tetragonal SrTiO3, (100) surface plane, slab thickness = 8.2 Å / DFT (PBEsol) / mean nearest-neighbour (NN) spacing: 1.992 Å / extent of the slab's atomic coordinates along the surface normal: 7.507 Å / closest atom–atom distance: 1.755 Å
rock-salt BaO in Fm-3m, (001) surface, 5.5 Å film / DFT (r2SCAN) / mean nearest-neighbour (NN) spacing: 2.476 Å / extent of the slab's atomic coordinates along the surface normal: 2.712 Å / closest atom–atom distance: 2.476 Å
CoPtSi2 in Pmc21, no. 26, (010) surface plane, slab thickness = 11.8 Å / DFT (PBEsol) / mean nearest-neighbour (NN) spacing: 2.280 Å / extent of the slab's atomic coordinates along the surface normal: 10.51 Å / closest atom–atom distance: 2.247 Å
In2AlN3 in Cmc21, no. 36, (100) surface plane, slab thickness = 5.1 Å / DFT (PBE) / mean nearest-neighbour (NN) spacing: 1.982 Å / extent of the slab's atomic coordinates along the surface normal: 3.225 Å / closest atom–atom distance: 1.922 Å
InAl2P2As in P3m1, no. 156, (11-20) surface plane, slab thickness = 6.0 Å / DFT (PBEsol) / mean nearest-neighbour (NN) spacing: 2.394 Å / extent of the slab's atomic coordinates along the surface normal: 4.637 Å / closest atom–atom distance: 2.332 Å
Fe2CoAg in Pmmm, (110) surface, 6.4 Å film / DFT (PBE) / mean nearest-neighbour (NN) spacing: 2.461 Å / extent of the slab's atomic coordinates along the surface normal: 4.564 Å / closest atom–atom distance: 2.312 Å
InGaAlSb3 in Imm2, no. 44, (010) surface plane, slab thickness = 8.9 Å / DFT (PBEsol) / mean nearest-neighbour (NN) spacing: 2.685 Å / extent of the slab's atomic coordinates along the surface normal: 7.330 Å / closest atom–atom distance: 2.639 Å
ordered Cd0.5Hg0.5S in Pca21, no. 29, (100) surface plane, slab thickness = 10.8 Å / DFT (r2SCAN) / mean nearest-neighbour (NN) spacing: 2.479 Å / extent of the slab's atomic coordinates along the surface normal: 8.991 Å / closest atom–atom distance: 2.407 Å
Co2NiSi6 in Immm, no. 71, (100) surface plane, slab thickness = 3.8 Å / DFT (PBE) / mean nearest-neighbour (NN) spacing: 2.298 Å / extent of the slab's atomic coordinates along the surface normal: 2.144 Å / closest atom–atom distance: 2.286 Å
low quartz (SiO2), (0001) surface plane, slab thickness = 9.1 Å / DFT (PBEsol) / mean nearest-neighbour (NN) spacing: 1.593 Å / extent of the slab's atomic coordinates along the surface normal: 8.164 Å / closest atom–atom distance: 1.520 Å
KLiZnS2 in I-4m2, no. 119, (100) surface plane, slab thickness = 3.9 Å / DFT (PBEsol) / mean nearest-neighbour (NN) spacing: 2.412 Å / closest atom–atom distance: 2.225 Å
VN in F-43m, no. 216, (110) surface plane, slab thickness = 10.8 Å / DFT (LDA) / mean nearest-neighbour (NN) spacing: 1.844 Å / extent of the slab's atomic coordinates along the surface normal: 9.545 Å / closest atom–atom distance: 1.787 Å
GdZnSi in P-6m2, (11-20) surface, 8.2 Å film / DFT (PBEsol) / mean nearest-neighbour (NN) spacing: 2.581 Å / extent of the slab's atomic coordinates along the surface normal: 6.347 Å / closest atom–atom distance: 2.352 Å
NaIn2 in P6/mmm, (10-11) surface, 5.5 Å film / DFT (PBE) / mean nearest-neighbour (NN) spacing: 3.129 Å / extent of the slab's atomic coordinates along the surface normal: 3.269 Å / closest atom–atom distance: 2.980 Å
SrPbCl4 in R-3m, no. 166, (11-20) surface plane, slab thickness = 10.0 Å / DFT (PBE) / mean nearest-neighbour (NN) spacing: 2.845 Å / extent of the slab's atomic coordinates along the surface normal: 8.256 Å / closest atom–atom distance: 2.726 Å
AsSbCl3I3 in P3, no. 143, 2D sheet, 2 monolayers / r2SCAN+D3(BJ) / mean nearest-neighbour (NN) spacing: 2.501 Å / vertical distance between the top and bottom atoms: 9.813 Å / mean spacing of neighbouring layers: 6.493 Å
NiCuAl2 in P4/mmm, no. 123, (110) surface plane, slab thickness = 6.1 Å / DFT (PBEsol) / mean nearest-neighbour (NN) spacing: 2.465 Å / extent of the slab's atomic coordinates along the surface normal: 4.228 Å / closest atom–atom distance: 2.383 Å
scrutinyite-type SnO2, (001) surface plane, slab thickness = 7.9 Å / DFT (r2SCAN) / mean nearest-neighbour (NN) spacing: 2.018 Å / extent of the slab's atomic coordinates along the surface normal: 7.070 Å / closest atom–atom distance: 1.973 Å
HfSiC2 in R3m, no. 160, (11-20) surface plane, slab thickness = 9.9 Å / DFT (r2SCAN) / mean nearest-neighbour (NN) spacing: 1.927 Å / extent of the slab's atomic coordinates along the surface normal: 8.584 Å / closest atom–atom distance: 1.807 Å
Pb3SnO4 in Pmm2, no. 25, 2D sheet, 1-layer / rev-vdW-DF2 / mean nearest-neighbour (NN) spacing: 2.265 Å / vertical distance between the top and bottom atoms: 2.446 Å / lattice parameter along the a axis: 4.134 Å / b-axis length: 7.512 Å
Ru2GeSi in P21, (100) surface, 4.8 Å film / DFT (PBE) / mean nearest-neighbour (NN) spacing: 2.439 Å / extent of the slab's atomic coordinates along the surface normal: 3.374 Å / closest atom–atom distance: 2.385 Å
GeSb2Se2Te2 in R3m, no. 160, 2D sheet, 2 monolayers / rev-vdW-DF2 / mean nearest-neighbour (NN) spacing: 2.901 Å / vertical distance between the top and bottom atoms: 24.27 Å / mean spacing of neighbouring layers: 13.53 Å
Hf2SnS3O3, 2D sheet / DFT (PBEsol) / mean nearest-neighbour (NN) spacing: 2.196 Å / vertical distance between the top and bottom atoms: 3.259 Å / lattice parameter along the a axis: 3.369 Å / b-axis length: 17.78 Å / mean S–neighbor distance (3 nearest neighbors): 2.543 Å / mean O–neighbor distance (3 nearest neighbors): 2.117 Å
ordered Ta0.5Nb0.5P in P-6m2, no. 187, (11-20) surface plane, slab thickness = 8.2 Å / DFT (PBEsol) / mean nearest-neighbour (NN) spacing: 2.471 Å / extent of the slab's atomic coordinates along the surface normal: 6.621 Å / closest atom–atom distance: 2.441 Å